- Ti4TaAl5 [P4/mmm], +1.6% biaxial strain in the (001) plane, other dimensions held: MACE-MPA-0 (machine-learned potential) strain energy 7.668 meV/atom, direction-averaged in-plane stress σ_ip (positive for tension) 4.547 GPa
- hanawaltite (Cl2Hg7O3), -2% isotropic strain within the (001) plane: DFT-LDA (remark: doubtful: it relaxed to a cell whose proportions differ from the given one's by over 8%) strain energy 3.573 meV/atom, direction-averaged in-plane stress σ_ip (positive for tension) -1.261 GPa
- tetragonal CoNi9Pt2 [P4/mmm, No. 123], under uniaxial strain of -1.6% in the [100] direction: EAM (force field) strain energy 1.032 meV/atom, uniaxial stress σ (positive in tension) -1.777 GPa
- Pb2SnS3 [Amm2], -1% uniaxial strain along [001]: r2SCAN+rVV10 strain energy 0.501 meV/atom, uniaxial stress σ (positive in tension) -0.590 GPa
- ordered SnSe0.5Te0.5, two-dimensional (2D) nanosheet, -2.4% equibiaxial in-plane strain: PET-OMat-S (machine-learned potential) strain energy 10.09 meV/atom, average in-plane stress σ_2D (+ tensile, − compressive) -2.826 N/m
- zinc aluminate spinel, applied [001]–[110] shear of +4.5%: rigid-ion Morse (force field) strain energy 7.567 meV/atom, stress in shear 5.789 GPa
- orthorhombic MgPd2Zr [Cmmm, No. 65], +1.5% isotropic strain within the (100) plane: PET-OMAD-S (machine-learned potential) (remark: doubtful: it relaxed to a cell whose proportions differ from the given one's by over 8%) strain energy 2.743 meV/atom, direction-averaged in-plane stress σ_ip (positive for tension) 1.710 GPa
- rhombohedral Al4AsGa3P6 [R3m, No. 160], +3.6% isotropic strain within the (0001) plane: r²SCAN strain energy 31.16 meV/atom, direction-averaged in-plane stress σ_ip (positive for tension) 6.371 GPa
- SnTe [Pnma], +1.6% biaxial strain in the (100) plane: rev-vdW-DF2 strain energy 3.579 meV/atom, direction-averaged in-plane stress σ_ip (positive for tension) 1.111 GPa
- hexagonal CoNi3 [P-6m2, No. 187], (0001)-plane biaxial strain: +1.5%, cell clamped out of plane: r²SCAN (remark: doubtful) strain energy 7.903 meV/atom
- rhombohedral HgK4P2 [R-3m, No. 166], +1% isotropic strain within the (11-20) plane: r²SCAN strain energy 0.844 meV/atom, direction-averaged in-plane stress σ_ip (positive for tension) 0.400 GPa
- rhombohedral Ag2AuPt [R-3m, No. 166], under uniaxial strain of -2.4% in the [0001] direction: GGA-PBEsol (remark: doubtful) strain energy 5.459 meV/atom